Calculated properties

the gas-phase oxidative addition Pt(CH3)2(CO) + H2O → PtH(CH3)2(OH)(CO) by CCSD(T)//ωB97X-D3(BJ) (remark: the same calculation in ωB97M-V missed its lab check on transition metals' reaction enthalpies; a species has a lower, rearranged form) => ΔH of reaction at 298 K 38.7 kJ mol⁻¹